Calculated properties

Task: estimate the r2SCAN result for AuGaHfO3 (C2/c, no. 15).
Answer: D_calc 10.17 g/cm³, E_hull (compound itself excluded from the hull) 93 meV per atom and cohesion energy 5.94 eV atom⁻¹

Q: What does G₀W₀@r²SCAN, before the exciton give for C16H8N4Se (P21)?
A: The calculated Eg (G0W0, no excitonic correction) is 1.13 eV.

Task: estimate the r2SCAN result for Cr2GeMn (P4/nmm, no. 129).
Answer: largest atomic magnetic moment 3.53 Bohr magnetons, magnetization 0.00 T and absolute spin polarisation at the Fermi level 0.00 %

Q: What does r2SCAN give for a (11-20)-oriented surface of HNi3Sc (P63/mmc, no. 194) (spin-unpolarized)?
A: The E_surf is 2.00 J/m2.